an optimally tuned hybrid (PBE-based, with a spin-orbit correction) run on cubic pyrochlore Ca2Nb2O7 finished: theoretical energy difference ΔE_g between the smallest direct and fundamental band gaps using the optimally tuned (OT) hybrid = 0.00 eV